- cubic AlPtNiMn (F4̄3m): HSE06 hybrid DFT computed electronic band gap 0.00 eV